According to r²SCAN, monoclinic CuAuSe$_2$S$_2$ in P2$_1$/m has a specific heat at constant volume at 298 K of 0.288 J/g·K.
According to r²SCAN+U, rhombohedral Ni$_2$FeTaO$_6$ in R3 has a specific heat at constant volume at 298 K of 0.426 J/g·K.
According to r²SCAN+U, CaCoGe2O6 in C2/c has a specific heat at constant volume at 298 K of 0.548 J/g·K.
At the r²SCAN level, rhombohedral CsCd(NO$_2$)$_3$ in R3 shows a specific heat at constant volume at 298 K of 0.514 J/g·K.
At the r²SCAN+rVV10 level, monoclinic Sb$_2$F$_7$ in P2$_1$/m shows a specific heat at constant volume at 298 K of 0.504 J/g·K.
At the r²SCAN level, trigonal MgZrTeO$_6$ in P$\bar{3}$1c shows a specific heat at constant volume at 298 K of 0.487 J/g·K.
According to r²SCAN, monoclinic SrSc$_2$F$_8$ in C2/m has a specific heat at constant volume at 298 K of 0.699 J/g·K.
At the r²SCAN+U level, scheelite-type YCrO$_4$ shows a specific heat at constant volume at 298 K of 0.543 J/g·K.
At the r²SCAN+rVV10 level, monoclinic ZrCl$_3$ in C2/m shows a specific heat at constant volume at 298 K of 0.466 J/g·K.
According to r²SCAN, triclinic InAsO$_4$·H$_2$O in P$\bar{1}$ has a specific heat at constant volume at 298 K of 0.524 J/g·K.
According to r²SCAN, thomsenolite (NaCaAlF$_6$·H$_2$O) has a specific heat at constant volume at 298 K of 0.985 J/g·K.
According to r²SCAN, trigonal SrTiTeO$_6$ in P$\bar{3}$1c has a specific heat at constant volume at 298 K of 0.462 J/g·K.